Simulation summary

When a (110) slab of BAs (boron monoarsenide) (approximately 12 Å thick) is calculated with PBEsol, the electron affinity χ is 5.1 eV.
We ran LDA on a (11-20)-oriented ordered Ga0.25Al0.75As0.5Sb0.5 surface (space group P3m1) (6.3 Å thick) and found that its electron affinity χ is 4.6 eV.
When an ultrathin sheet of tetragonal tin(II) oxide (3-layer) is calculated with r2SCAN, the electron affinity χ is 3.8 eV. Experimentally, SnO (P4/nmm) has an electron affinity of 3.8 eV (printed film about 4 nm thick, UPS).
When a (100)-oriented B2NP surface (space group P-4m2) (13.0 Å thick) is calculated with HISS, the electron affinity χ is 4.3 eV.
We ran HLE17 on an ultrathin sheet of SbSeO (space group C2) (4-layer) and found that its electron affinity χ is 4.7 eV.
When a (11-20)-oriented α-gallium sesquioxide surface (7.5 Å thick) is calculated with LDA, the electron affinity χ is 5.9 eV. Experimentally, Ga2O3 (C2/m) has an electron affinity of 4 eV (approximate).
We ran HSE06+D3 on an ultrathin sheet of ZrS2 (zirconium disulphide) (space group R-3m) (number of layers: 1) and found that its electron affinity χ is 5.1 eV.
When the (100) surface of CsRbH2Cl4 (space group I422) (3.6 Å film) is calculated with LDA, the electron affinity χ is 1.9 eV.
We ran HSE06 on a (11-20)-oriented ordered GeHf0.5Ti0.5O3 surface (space group R3m) (5.6 Å thick) and found that its electron affinity χ is 2.7 eV.
We ran PBEsol+D3(BJ) on a (010)-oriented Ga3NP2 surface (space group Imm2) (5.5 Å thick) and found that its electron affinity χ is 5.0 eV.
We ran HISS+SOC on an ultrathin sheet of GeTe (germanium(II) telluride) (remark: doubtful) and found that its electron affinity χ is 3.3 eV.
We ran HISS on the (100) surface of GaAl2N3 (space group I-4m2) (6.3 Å film) and found that its electron affinity χ is 2.8 eV.
We ran vdW-DF-cx on the (11-20) surface of Pb2CdSTe2 (space group P-3m1) (13.0 Å film) (remark: doubtful: the cells may differ in a second way, such as a distortion that only some of them made, so their differences needn't come from the stated change) and found that its electron affinity χ is 3.9 eV.
We ran PBEsol on a (101)-oriented Cd2GeSe4 surface (space group I-42m) (5.2 Å thick) and found that its electron affinity χ is 3.8 eV.
We ran PBEsol on a Zn atom occupying a Cd lattice site (ZnCd) in a sheet of CdBr2 (cadmium dibromide) (1 out of 12) and found that its electron affinity χ is 3.8 eV.
When the (001) surface of MgV2O6 (magnesium metavanadate) (space group C2/c) (10.8 Å thick) is calculated with HSE06, the electron affinity χ is 4.9 eV.